Compound & Symmetry & Case & Functional & Remark & Result \\
\hline
h-BN-like bulk GaN (layers kept flat) with 8.33% cation-site Mg and 8.33% anion-site O substitution & - & stress-free, one quasi-random Ga44Mg4N44O4 cell & DFT-r2SCAN & not checked against measurements & lattice constant a 3.322 Å; lattice constant c 4.685 Å \\
an extra Mg atom in amorphous AlN & - & charge +2, mean over cells & DFT-r2SCAN & a learned potential made the glass & Bader charge of Mg (at the transition state of migration) 1.68 e; net spin moment (at the transition state of migration) 0 μB; distance from Mg to its nearest atom (at the transition state of migration) 1.92 Å; strain energy of the glass (at the transition state of migration) 4.68 eV \\
polar orthorhombic HfO$_{2}$ doped with 6.25% Al (cation-site basis) with both compensating (1.56%) and uncompensated (3.12%) vacancies on the O sites & - & stress-free, one quasi-random Hf30Al2O61 cell & DFT-PBEsol & not checked against measurements & lattice constant a 5.208 Å; lattice constant b 4.989 Å; lattice constant c 5.009 Å \\
an isolated pair of neutral Ag and Cd atoms & - & lowest electronic state found, head-on collision, by centre-of-mass energy & scalar-relativistic LDA & not checked against measurements & distance of closest approach (at 1000 eV) 0.708 Å; distance of closest approach (at 3000 eV) 0.511 Å \\
a-InGaZnO$_{4}$ cooled at a rate of 3 × 10¹² K/s & - & O atom (bonded to 2 Ga and 1 Zn; 3.37 Å from the defect) at an O vacancy holding one H (charge +1; as H on metal; the missing O was bonded to 1 Ga and 3 Zn; nearest metals Ga at 1.8 Å, Zn at 1.9 Å, Zn at 2.9 Å, Zn at 3.1 Å and Ga at 3.3 Å) & DFT-r2SCAN & such values missed their lab check; a learned potential made the glass; includes a lasting rearrangement of the glass & quadrupole coupling C_Q of ¹⁷O 4.60 MHz; field-gradient asymmetry η 0.17 \\
AlNi(430) surface & Pm-3m, cubic & unreconstructed, vicinal to (110), lowest-energy edge termination in PBEsol at midway chemical potentials, whose least coordinated atom is Al with 8 neighbours, with 0.5 more Al atoms per period than the crystal and its terraces would have & r2SCAN+rVV10 on rescaled PBEsol geometries & not checked against measurements & surface energy (chemical potentials midway between the pure elements' limits) 2.11 J/m² \\
gaseous SiH(OEt)3 & - & name: triethoxysilane & ωB97M-V without VV10//ωB97X-D3(BJ) & not checked against measurements & mean static electronic polarizability 16.5 Å³ \\
gas-phase dissociation SnCl3(NEt2) → SnCl3 + NEt2 & - & - & PBE0-D3(BJ)//ωB97X-D3(BJ) & not checked against measurements & bond dissociation energy at 0 K 2.37 eV \\